| Compound | Space group | Functional | B_0 [GPa] |
|---|---|---|---|
| CdGa2Se2Te2 | P1, No. 1 | PBEsol | 33 |
| LaPtAuGa2 | P4/nmm | PBEsol | 119 |
| RaGaAs | P3m1 | PET-MAD-S 1.6 (machine-learned potential) | 39 |
| Ag5Cu4 | R3, No. 146 | EAM (force field) | 115 |